First-principles data

bare molybdenum(110), reaction [C4H9S]* + InCp → C5H5* + [C4H9S]In (InCp = (cyclopentadienyl)indium) at a full inhibitor layer of butanethiol (bound by BuSH → C4H9S* + ½ H2; 5.9 per nm²), 1.54 nm² cell by optB88-vdW//r2SCAN+rVV10 (remark: not checked against measurements; a higher saddle may lie on the way; an unconfirmed saddle) => transition-state energy referenced to the reactants at infinite separation 2.17 eV, E_TS − E_IS, with the adsorbed state as initial state (IS) 2.54 eV
amorphous HfO2 with 6.7 OH per nm², reaction [C6H4FN]H* + Hf(NMe2)4 → [C6H4FN]Hf(NMe2)3* + HNMe2 (Hf(NMe2)4 = tetrakis(dimethylamido)hafnium) at a full inhibitor layer of FC6H4NH2 (bound by FC6H4NH2 + OH* → C6H5NF* + H2O; 3.3 per nm²), less one molecule per cell,, 1.19 nm² cell by HSE06-D3(BJ)//r2SCAN+rVV10 (remark: not checked against measurements; one patch of a glass that a learned potential made) => transition-state energy referenced to the reactants at infinite separation -0.18 eV, E_TS − E_IS, with the adsorbed state as initial state (IS) 1.13 eV
TiN(100) (clean surface), reaction [C3H4F3S]* + Ru(tmm)(CO)3 → [C3H4F3S]Ru(tmm)(CO)2* + CO (Ru(tmm)(CO)3 = tricarbonyl(trimethylenemethane)ruthenium) at a full inhibitor layer of CF3C2H4SH (bound by CF3C2H4SH → C3H4SF3* + ½ H2; 5.6 per nm²), less one molecule per cell,, 1.78 nm² cell by rev-vdW-DF2//r2SCAN+rVV10 (remark: not checked against measurements; from a constrained structure, not a true saddle) => transition-state energy referenced to the reactants at infinite separation 4.33 eV
bare Ru(0001), reaction Hf(NMe2)4 → C8H23HfN4* + H* (by C-H scission; Hf(NMe2)4 = tetrakis(dimethylamido)hafnium) at a full inhibitor layer of butyltrihydroxysilane (bound by Si(nBu)(OH)3 → SiC4H11O3* + ½ H2; 5.1 per nm²), 1.57 nm² cell by r2SCAN+rVV10 (remark: not checked against measurements; from a constrained structure, not a true saddle) => transition-state energy referenced to the reactants at infinite separation 5.76 eV, E_TS − E_IS, with the adsorbed state as initial state (IS) 6.43 eV, transition-state destabilization by the inhibitor (positive if raised), inhibited minus uninhibited surface at their respective best sites 9.33 eV
bare tungsten(110), reaction Hf(MeCp)2Me2 → Hf(MeCp)Me2* + MeCp* (Hf(MeCp)2Me2 = dimethylbis(methylcyclopentadienyl)hafnium) at a full inhibitor layer of butanethiol (bound by BuSH → C4H9S* + ½ H2; 6.1 per nm²), less one molecule per cell,, 1.48 nm² cell by optB88-vdW//r2SCAN+rVV10 (remark: not checked against measurements; from a constrained structure, not a true saddle; the inhibitors move aside, over an unknown barrier; the reference layer relaxed to a lower form) => transition-state energy referenced to the reactants at infinite separation 6.06 eV, E_TS − E_IS, with the adsorbed state as initial state (IS) 6.97 eV
bare copper(111), reaction [C9H16N2]* + Ru(tmm)(CO)3 → [C9H16N2]Ru(tmm)(CO)2* + CO (Ru(tmm)(CO)3 = tricarbonyl(trimethylenemethane)ruthenium) at a full inhibitor layer of 1,3-diisopropylimidazol-2-ylidene (bound by IiPr → IiPr*; 1.3 per nm²), 1.48 nm² cell by r2SCAN+rVV10 (remark: not checked against measurements; from a constrained structure, not a true saddle) => transition-state energy referenced to the reactants at infinite separation 3.48 eV, E_TS − E_IS, with the adsorbed state as initial state (IS) 3.96 eV
OH-terminated amorphous Al2O3 (7.2 OH nm⁻²), reaction O-H* + MoCl5 → O-MoCl4* + HCl at a full inhibitor layer of (dimethylamino)dimethyl(3,3,3-trifluoropropyl)silane (bound by SiMe2(C2H4CF3)(NMe2) + H* → SiC5H10F3* + C2H7N; 1.8 per nm²), 1.11 nm² cell by rev-vdW-DF2//r2SCAN+rVV10 (remark: not checked against measurements; an unconfirmed saddle; one patch of a glass that a learned potential made; the slab has a lower form) => transition-state energy referenced to the reactants at infinite separation 0.63 eV, E_TS − E_IS, with the adsorbed state as initial state (IS) 1.17 eV, transition-state destabilization by the inhibitor (positive if raised), inhibited minus uninhibited surface at their respective best sites 1.64 eV
amorphous MoO3 with 4.1 OH per nm² (a model of molybdenum's native oxide), reaction O-[C3H9Si]* + MoCl5 → O-MoCl4* + [C3H9Si]Cl at a full inhibitor layer of (dimethylamino)trimethylsilane (bound by SiMe3(NMe2) + H* → SiC3H9* + C2H7N; 2.7 per nm²), less one molecule per cell,, 1.46 nm² cell by HSE06-D3(BJ)//r2SCAN+rVV10 (remark: not checked against measurements; its electronic state is in doubt; may be too low, as electrons probably enter the slab's coarsely sampled conduction band; one patch of a glass that a learned potential made) => transition-state energy referenced to the reactants at infinite separation 1.72 eV, E_TS − E_IS, with the adsorbed state as initial state (IS) 2.98 eV
bare cobalt(0001), reaction CoCp2 → Co(C5H5)* + C5H5* (CoCp2 = bis(cyclopentadienyl)cobalt) at a full inhibitor layer of butanethiol (bound by BuSH → C4H9S* + ½ H2; 6.1 per nm²), 1.47 nm² cell by rev-vdW-DF2//r2SCAN+rVV10 (remark: not checked against measurements; a surface atom is drawn up, over an unknown barrier; from a constrained structure, not a true saddle) => transition-state energy referenced to the reactants at infinite separation 4.64 eV, transition-state destabilization by the inhibitor (positive if raised), inhibited minus uninhibited surface at their respective best sites 5.50 eV
OH-terminated amorphous SiO2 (4.1 OH nm⁻²), reaction O-H* + Mn(iPr-amd)2 → O-Mn(iPr-amd)* + HiPr-amd (Mn(iPr-amd)2 = bis(N,N'-diisopropylacetamidinato)manganese) at a full inhibitor layer of (dimethylamino)trimethylsilane (bound by SiMe3(NMe2) + H* → SiC3H9* + C2H7N; 2.8 per nm²), less one molecule per cell,, 1.45 nm² cell by optB88-vdW//r2SCAN+rVV10 (remark: not checked against measurements; one patch of a glass that a learned potential made; the slab has a lower form) => transition-state energy referenced to the reactants at infinite separation -0.67 eV, reaction energy from the separated reactants to the adsorbed products -1.47 eV, reaction energy to the fully separated products, referenced to the separated reactants -0.48 eV
OH-terminated amorphous InGaZnO4 (6.9 OH nm⁻²), reaction O-H* + MoF6 → O-MoF5* + HF (with that O pulled off the surface in the product's settled form), 1.16 nm² cell by optB88-vdW//r2SCAN+rVV10 (remark: r2SCAN+rVV10 missed its lab check on barriers; one patch of a glass that a learned potential made; other bonds change too; the slab has a lower form) => transition-state energy referenced to the reactants at infinite separation -0.96 eV
Si(110), with one H on each top Si atom, reaction MoOCl4 → MoOCl3* + Cl* (opening one of the surface's Si-Si bonds), 1.25 nm² cell by optB88-vdW//r2SCAN+rVV10 (remark: r2SCAN+rVV10 missed its lab check on barriers; a higher saddle may lie on the way; a spin crossing wasn't calculated; an approximate top, which may be no true saddle; its electronic state is in doubt) => transition-state energy referenced to the reactants at infinite separation 0.94 eV
bare rhodium(111), reaction MoO2Cl2 → MoO2Cl* + Cl* at a full inhibitor layer of aniline (bound by aniline → C6H6N* + ½ H2; 3.0 per nm²), less one molecule per cell,, 0.99 nm² cell by optB88-vdW//r2SCAN+rVV10 (remark: not checked against measurements; its electronic state is in doubt; r2SCAN+rVV10's magnetism here may be an artefact) => transition-state energy referenced to the reactants at infinite separation -1.45 eV, E_TS − E_IS, with the adsorbed state as initial state (IS) 0.88 eV, reaction energy from the separated reactants to the adsorbed products -1.60 eV
amorphous Si3N4 with 4.3 NH2 and 4.3 NH per nm², reaction [C2H5S2]* + Ru(tmm)(CO)3 → [C2H5S2]Ru(tmm)(CO)2* + CO (Ru(tmm)(CO)3 = tricarbonyl(trimethylenemethane)ruthenium) at a full inhibitor layer of 1,2-ethanedithiol (bound by ethanedithiol + NH2* → C2H5S2* + NH3; 3.4 per nm²), 1.16 nm² cell by ωB97M-V//r2SCAN+rVV10 (remark: not checked against measurements; an unconfirmed saddle; its edge-sharing tetrahedra may be unusually reactive; one patch of a glass that a learned potential made; the reference layer relaxed to a lower form; the slab has a lower form) => transition-state energy referenced to the reactants at infinite separation 0.99 eV